transition-state theory on r²SCAN+rVV10 (no better than guessing on published processes) predicts that the initial uptake of (benzene)(1,3-cyclohexadiene)ruthenium after the inhibitor acetylacetone (enol) (100 Pa; a full layer wherever it stays) on bare TiN(100) versus amorphous SiO2 with 4.1 OH per nm² (precursor at 10 Pa) (remark: this method missed its lab check on sticking probabilities; first steps on ideal surfaces, not a film's selectivity; one patch of a glass that a learned potential made; the limits are for a further step that takes 1 s or no time; the slab has a lower form; this approach missed its lab check on selectivity; uptake on SiO2 may be too low; uptake on TiN(100) may be too low) has a lower end of the estimated range of log10 of the TiN(100) versus SiO2 uptake-rate ratio at 150 °C of -60.9, a lower end of the estimated range of log10 of the TiN(100) versus SiO2 uptake-rate ratio at 250 °C of -49.2, a lower end of the estimated range of log10 of the TiN(100) versus SiO2 uptake-rate ratio at 350 °C of -41.2, an upper limit of log10 of the uptake rate on TiN(100) over that on SiO2 at 150 °C of -58.2, an upper limit of log10 of the uptake rate on TiN(100) over that on SiO2 at 250 °C of -44.4 and an upper limit of log10 of the uptake rate on TiN(100) over that on SiO2 at 350 °C of -35.0.